Co(H2PO2)(H2O)5⁺ (aq), octahedral, quartet, ligand bound by 1 O; ligand, in any protonation state: hypophosphite
functional: B3LYP-D4/C-PCM with no outer waters
bond length between Co and the ligand O atom: 2.055 Å
shortest Co–OH2 bond length: 2.129 Å
length of the longest cobalt–water bond: 2.143 Å